At the MS0 level, HfZrTiN2 (No. 160) shows a formation energy from the elements of -1.51 eV atom⁻¹. According to DFT (PBEsol), Ba4Pd2CuAuP4 (No. 44) has a formation energy from the elements of -0.93 eV atom⁻¹. At the DFT (r2SCAN) level, Y3C2 (P-3m1) shows a formation energy from the elements of -0.49 eV atom⁻¹. At the DFT (PBEsol) level, Mg2NiAg3 (R-3m) shows a formation energy from the elements of -0.05 eV atom⁻¹. At the SCAN level, Cd4AsPAt2 (No. 82) shows a formation energy from the elements of -0.38 eV atom⁻¹. At the DFT (PBEsol) level, Cd2SiGeP2Bi2 (No. 5) shows a formation energy from the elements of 0.10 eV atom⁻¹. According to hybrid DFT (HSE06), Pt3Pd2 (No. 164) has a formation energy from the elements of -0.02 eV atom⁻¹. At the DFT-LDA level, Zn3TiRh4 (No. 123) (remark: doubtful: it includes the strain energy of another functional's geometry) shows a formation energy from the elements of -0.60 eV atom⁻¹. At the DFT (r2SCAN) level, Ca3SrO4 (No. 65) (remark: doubtful: two programs disagree under PBEsol) shows a formation energy from the elements of -3.16 eV atom⁻¹. Experimentally, CaWO4 (I41/a) has a formation enthalpy of -1645.2 kJ/mol (single crystal, 298 K). According to DFT (PBEsol), CaWO4 (No. 88) has a formation energy from the elements of -2.70 eV atom⁻¹. According to DFT-LDA, SrPb2Te3 (No. 164) has a formation energy from the elements of -0.81 eV atom⁻¹. According to SevenNet-l3i5 (machine-learned potential), Pd3InC (No. 221) has a formation energy from the elements of 0.02 eV atom⁻¹. At the PET-OMat-S (machine-learned potential) level, Ta4ZnPd5 (No. 65) shows a formation energy from the elements of -0.27 eV atom⁻¹. According to hybrid DFT (HSE06), BaPtGaSn2 (No. 107) has a formation energy from the elements of -0.77 eV atom⁻¹. At the SCAN level, CdSnSe2 (No. 123) shows a formation energy from the elements of -0.45 eV atom⁻¹. At the DFT (r2SCAN) level, Zr2Fe (No. 63) (remark: doubtful) shows a formation energy from the elements of 0.01 eV atom⁻¹.